Simulation summary

| Compound | Symmetry | Method | Remark | Result |
|---|---|---|---|---|
| Mo₂NiK₂O₈ | No. 64 | HSE | - | theoretical E_g^dir 4.77 eV |
| MnZnNa₂O₄ | No. 10 | HSE | - | theoretical E_g^dir 2.72 eV |
| Li4OCl2 | I4/mmm | HSE | - | theoretical E_g^dir 7.11 eV; theoretical band-gap energy (incl. SOC) 6.69 eV |
| Rb2NbBr4Cl2 | I4/mmm | r2SCAN+rVV10 | - | theoretical E_g^dir 0.52 eV |
| AcPm₂Na₃S₆ | No. 12 | HSE | 4f levels left out | theoretical E_g^dir 3.49 eV; theoretical band-gap energy (incl. SOC) 3.20 eV; theoretical direct band gap with SOC 3.45 eV |
| Ca3Al3NbSi2O14 | P321 | HSE | - | theoretical E_g^dir 5.68 eV; theoretical band-gap energy (incl. SOC) 5.59 eV |
| NbTaLi₂O₄ | No. 187 | HSE | - | theoretical E_g^dir 2.23 eV; theoretical band-gap energy (incl. SOC) 2.17 eV; theoretical direct band gap with SOC 2.17 eV |
| BiSr₄O₇ | No. 4 | HSE | - | theoretical E_g^dir 2.40 eV; theoretical band-gap energy (incl. SOC) 2.39 eV |